Calculated properties

* W thermal ALD process W(CO)6/HI/H2 on W(110), doses: 10 Pa for 2 s then 100 Pa for 10 s then 100 Pa for 10 s, with 5 s purges: a mean-field microkinetic model on rev-vdW-DF2 (worse than guessing on published processes) (remark: this model missed its lab check; the model has no sink for the precursor's carbon, so any that stays limits growth; no growth of W; that may be false, as this functional puts deposition too far uphill) net W atom uptake per ALD cycle at 100 °C 0.00 atoms/nm², net W atom uptake per ALD cycle at 200 °C 0.00 atoms/nm²